Calculated properties

When tetragonal cadmium diarsenide (CdAs2) in P43212, no. 96 is calculated with DFT (LDA), the atomic volume is 26 Å³ per atom. When monoclinic ordered Ta0.5Nb0.5As2 in Cm, no. 8 (-1.5% uniaxial strain along [001]) is calculated with DFT (PBEsol), the atomic volume is 18 Å³ per atom. We ran PET-OMAD-S (machine-learned potential) on cubic barium magnesium selenide BaMg3Se4 in Pm-3m, no. 221 and found that its atomic volume is 25 Å³ per atom. When orthorhombic zinc copper antimonide ZnCuSb2 in Amm2, no. 38 is calculated with DFT (r2SCAN), the atomic volume is 22 Å³ per atom. When monoclinic lithium magnesium tin selenide Li2MgSnSe4 in P2/m, no. 10 is calculated with DFT (r2SCAN), the atomic volume is 21 Å³ per atom. We ran hybrid DFT (HSE06) on rhombohedral barium magnesium telluride BaMgTe2 in R-3m, no. 166 and found that its atomic volume is 34 Å³ per atom. When LaYSn2 in P4/mmm is calculated with hybrid DFT (HSE06), the atomic volume is 29 Å³ per atom. We ran DFT (r2SCAN) on cubic ordered Mg0.25Zn0.75O in P-43m, no. 215 and found that its atomic volume is 12 Å³ per atom.